compound & symmetry & method & result \\
\hline
gadolinium pyrosilicate & Pnma & HSE06 & calculated lowest direct bandgap 6.87 eV \\
Rb2AsH & Cmcm & HSE06 & calculated lowest direct bandgap 1.64 eV; calculated band gap with SOC 1.64 eV \\